Computed values

Within PBEsol, a Ra$_{\mathrm{Fr}}$ center in hexagonal ScFrSe$_{2}$ (space group P6$_{3}$/mmc) (1 in 8) (remark: doubtful) is found to have a net spin moment of the cell of 0.263 μB and a largest spin moment on one atom of 0.021 μB. tetragonal ZrLaSi (space group P4/nmm) was studied in PET-MAD-S 1.6 (machine-learned potential), where its shear modulus (Hill average) equals 19.57 GPa, its Young's modulus (Hill average) equals 52.86 GPa, its elastic constant C11 equals 92.36 GPa, its elastic constant C12 equals 64.64 GPa, its elastic constant C13 equals 37.80 GPa and its elastic constant C33 equals 76.35 GPa. Within r2SCAN, a neutral Bi$_{\mathrm{Au}}$ center (site 2 of 2) in monoclinic BiAuO$_{2}$ (space group C2/m) (32-atom cell) (remark: doubtful: differences from other cells or methods may come from unequal k-meshes, smearings or other settings) is found to have a largest spin moment on one atom of 0.356 μB. The (110) surface of Ti3TaCoAl5 (space group P4mm) (7.9 Å film) was studied in PBEsol, where its density of states within about 0.2 eV of the Fermi level equals 0.789 states/eV per atom and its largest spin moment on one atom equals 0.566 μB. Within r2SCAN+rVV10, a Co$_{\mathrm{Ru}}$ center in trigonal ruthenium(III) iodide (space group P$\bar{3}$1m) (1 in 6) is found to have a lattice constant a of 6.786 Å, a lattice constant c of 6.551 Å, a mean distance from the doped site to its 6 nearest neighbours of 2.604 Å and a change in volume per atom of 0.691 %. Within TASK, Ca2AgPdZn (space group C2/c) is found to have a density of states within about 0.4 eV of the Fermi level of 0.446 states/eV per atom. Within rVV10, an Ir$_{\mathrm{Fe}}$ center in rhombohedral FeLa$_{2}$LiO$_{6}$ (space group R$\bar{3}$) (1 in 4) (remark: not the ground state) is found to have a net spin moment of the cell of 11 μB and a largest spin moment on one atom of 2.199 μB. Within r2SCAN, a (11$\bar{2}$0)-oriented rhombohedral BiSn$_{2}$Au surface (space group R3m) (6.4 Å film) is found to have a mean distance to the nearest neighbour of 2.814 Å, a distance between the film's outermost nuclei of 4.997 Å and a shortest distance between two atoms of 2.733 Å. A sheet of ZrS2Br2 (space group C2/m) (2 layers) was studied in HSE06+D3, where its calculated smallest direct gap equals 2.515 eV. Within vdW-DF-cx, a slab model of the (0001) surface of Ni$_{3}$Ta (about 13 Å thick) is found to have a work function of 4.7 eV. A (001) film of ZrTiSi (about 7 Å thick (on the ordered crystal's own axes)) was studied in r2SCAN, where its density of states within about 0.2 eV of the Fermi level equals 1.024 states/eV per atom. Within HSE06, a neutral C$_{\mathrm{i}}$ center in rhombohedral Al$_{3}$AuSc$_{2}$ (space group R$\bar{3}$m) (24-atom cell) is found to have a density of states within about 0.4 eV of the Fermi level of 0.440 states/eV per atom. Ba substituting for K in K2CuSb (space group Cmcm) (1 in 16) was studied in MS1, where its calculated widest gap near the Fermi level equals 0.855 eV and its calculated gap between filled and empty levels equals 0.000 eV. trigonal Sn$_{2}$As$_{2}$Te$_{5}$ (space group P$\bar{3}$m1) was studied in HSE06, where its calculated widest gap near the Fermi level equals 0.277 eV and its calculated gap between filled and empty levels equals 0.277 eV. A Cu$_{\mathrm{Ta}}$ center (site 1 of 2) in hexagonal Ta$_{4}$SrO$_{11}$ (space group P6$_{3}$22) (1 in 8) was studied in PBEsol, where its substitution energy equals 12.4 eV. A Ni$_{\mathrm{Rh}}$ center in orthorhombic RhAsS (space group Pca2$_{1}$) (1 in 8) was studied in r2SCAN+rVV10, where its net spin moment of the cell equals 1 μB and its largest spin moment on one atom equals 0.618 μB. Within r2SCAN, a (0 1 0)-oriented orthorhombic Sn$_{5}$In$_{2}$ surface (space group Immm) (11.2 Å film) is found to have a mean distance to the nearest neighbour of 3.130 Å, a distance between the film's outermost nuclei of 9.699 Å and a shortest distance between two atoms of 3.006 Å. The (001) surface of Y3AlSe2 (space group Immm) (12.7 Å film) was studied in PBEsol, where its surface energy equals 1.1 J/m². Within r2SCAN, triclinic BiCdSb (space group P1) is found to have a lattice constant a of 4.353 Å, a lattice constant b of 6.533 Å and a lattice constant c of 6.819 Å. tetragonal AlRh$_{4}$La$_{2}$Ge$_{3}$ (space group P$\bar{4}$m2) was studied in PBEsol, where its density of states within about 0.4 eV of the Fermi level equals 0.637 states/eV per atom. a (1 0 0)-oriented orthorhombic InPd$_{2}$ surface (space group Pnma) (11.3 Å film) was studied in r2SCAN, where its density of states within about 0.2 eV of the Fermi level equals 0.388 states/eV per atom. monoclinic Ga$_{2}$AlSi$_{3}$P$_{3}$ (space group Cm) was studied in BEEF-vdW, where its energy of formation equals -0.3 eV per atom. Within HSE06, triclinic TaZr$_{5}$Hf$_{2}$ON$_{7}$ (space group P1) (far pair) is found to have a density of states within about 0.4 eV of the Fermi level of 0.251 states/eV per atom. A neutral Sb vacancy in ScAg2Sb (space group P4/mmm) (32-atom cell) was studied in rev-vdW-DF2, where its density of states within about 0.4 eV of the Fermi level equals 0.438 states/eV per atom.